Compound	Symmetry	System	Functional	Result	expt.
cesium lead chloride	R$\bar{3}$c, no. 167	-	hybrid DFT (HSE06)	D$_{calc}$ 4.088 g/cc; mean nearest-neighbour distance 3.007 angstrom; a 8.073 angstrom; c-axis length 19.28 angstrom; average distance from the Cl site to its 2 nearest neighbors 2.873 angstrom	CsPbCl3 (cubic perovskite, Pm-3m): density 4.168 g/cm³ (323 K, X-ray)
W3Te4S2	P1	-	r2SCAN+rVV10	D$_{calc}$ 8.776 g/cc; mean nearest-neighbour distance 2.545 angstrom; a 5.887 angstrom; lattice constant b 5.901 angstrom; c-axis length 7.263 angstrom; avg. distance from S to its 3 NNs 2.402 angstrom	-
Ga5N2PAs2	Cm	-	DFT (r2SCAN)	D$_{calc}$ 5.432 g/cc; mean nearest-neighbour distance 2.136 angstrom; a 12.02 angstrom; lattice constant b 3.660 angstrom; c-axis length 8.956 angstrom; angle between the a and c axes of the conventional cell 120.1 °	-
In$_{2}$AlGaS$_{2}$Se$_{2}$	Pm, no. 6	-	HSE06+D3	D$_{calc}$ 4.373 g/cc; mean nearest-neighbour distance 2.439 angstrom; a 6.609 angstrom; lattice constant b 3.804 angstrom; c-axis length 8.607 angstrom; angle between the a and c axes of the conventional cell 105.8 °	-
tetragonal perovskite lead titanate	-	ε_[100] = -1%, uniaxial	DFT (r2SCAN)	D$_{calc}$ 7.573 g/cc; mean nearest-neighbour distance 1.979 angstrom; largest O–ligand distance in the first coordination shell 1.980 angstrom; average strain perpendicular to the loading direction 0.680 %	unstrained PbTiO3 (P4mm): density 7.9 g/cm³ (single crystal)
BePb$_{2}$Zn$_{2}$Te$_{5}$	R3m, no. 160	-	DFT (r2SCAN)	D$_{calc}$ 5.976 g/cc; mean nearest-neighbour distance 2.728 angstrom; a 4.302 angstrom; c-axis length 62.00 angstrom; average distance from the Pb site to its 4 nearest neighbors 3.134 angstrom	-
AuInSe$_{2}$	P1, no. 1	-	DFT (r2SCAN)	D$_{calc}$ 7.102 g/cc; mean nearest-neighbour distance 2.506 angstrom; a 4.382 angstrom; lattice constant b 7.005 angstrom; c-axis length 7.242 angstrom; avg. distance from Se to its 3 NNs 2.590 angstrom	-
MnAlSi	I4/mmm, no. 139	-	DFT (r2SCAN)	D$_{calc}$ 4.553 g/cc; mean nearest-neighbour distance 2.413 angstrom; a 2.930 angstrom; c-axis length 18.70 angstrom; average distance from the Al site to its 10 nearest neighbors 2.737 angstrom	-